Computed values

SrPd5P3 [Cmcm] by DFT-r2SCAN → imaginary part of the interband dielectric function at 0.5 eV 66, imaginary part of the interband dielectric function at 0.75 eV 37, imaginary part of the interband dielectric function at 1 eV 34, imaginary part of the interband dielectric function at 1.25 eV 32, imaginary part of the interband dielectric function at 1.5 eV 21, imaginary part of the interband dielectric function at 2 eV 17
BaLa3S4 [P63/mmc] by r2SCAN+rVV10 → unscreened Drude plasma energy 3.79 eV, minimum unscreened ħω_p over polarizations 2.92 eV, lowest-energy plasmon 2.04 eV, width of the transparent window on the high-energy side of the plasmon 0.00 eV, LSPR quality factor −ε′/ε″ (λ = 633 nm) 0.60, solar energy absorption of an opaque layer 47 %
Na3Bi2USe6 [C2/m] by DFT-HSE06 → calculated minimum vertical gap between the valence and conduction bands 1.29 eV
NbPt5Zn [P4/mmm] by DFT-r2SCAN → total DOS at the Fermi energy calculated with SOC 0.37 per eV per atom, cohesive energy Ec including the spin-orbit interaction 5.35 eV atom⁻¹
ordered Sr0.5Ca0.5MnO3 [Pmc21] by r2SCAN+U → conduction-band effective mass along b 0.51 m0, me* along c 0.52 m0, electron effective mass along a 0.52 m0
BaTaSbO6 [P-31c], 121Sb Mössbauer spectrum by DFT-r2SCAN → Sb Mössbauer isomer shift with respect to InSb 7.98 mm/s, nuclear quadrupole coupling constant of antimony -0.05 mm/s, Vzz(Sb) 0.113 ×10²¹ V/m², Sb-site field-gradient asymmetry parameter 0.00
Y3MnGa12 [P4/mmm] by DFT-r2SCAN → Y 4d partial density of states at the Fermi level per eV per Y atom 0.42, Mn 3d partial density of states at the Fermi level per eV per Mn atom 0.47, Ga 4s partial density of states at the Fermi level per eV per Ga atom 0.096, Ga 4p partial density of states at the Fermi level per eV per Ga atom 0.23
rock-salt TaC [Fm-3m] by DFT-r2SCAN → real part of the relative permittivity at 633 nm -9.8, absorptive part ε2 of the complex permittivity for 633 nm light 9.3